amorphous-phase InGaZnO₄, Ga atom (bonded to 4 O at 1.82 to 1.88 Å), pristine structure from quench run 4; r2SCAN with semicore states (remark: such values missed their lab check; a learned potential made the glass); C_Q(⁷¹Ga): 17.8 MHz
the aqueous oxidation of the Si-Si bond of SiH(OH)-SiH2 in the ring SiH(OH)(SiH2)4 (a cluster model of amorphous silicon) by H2O2, 3 further explicit waters, etchant at 1 mol/L, an alternative to the lowest path found, multistep oxidation; LC-ωPBE-D3(BJ)/SMD//B3LYP-D4 (remark: this method missed its lab check); maximum Gibbs energy rise from the reactants or any minimum to a later transition state at 25 °C: 107.1 kJ/mol
wurtzite AlN (P6₃mc, hexagonal), Hᵢ-V_Al pair, charge -2, Cs symmetry, local vibrational mode: the highest of 3, mainly a stretch of N-H; r2SCAN; fraction of the mode's kinetic energy localized on the defect's H atom: 0.94; fractional contribution to the kinetic energy of the mode from one nitrogen atom located 1.03 Å from the defect hydrogen: 0.06; polar angle θ of the displacement relative to c (defect H): 71 °
B in the Σ5 (001) twist grain boundary of FCC Rh, most stable interstitial site, solute coverage of 1 atom per 0.72 nm²; r2SCAN (remark: this method missed its lab check); impurity segregation energy, bulk Rh interstitial site as zero (negative = exothermic segregation): -0.96 eV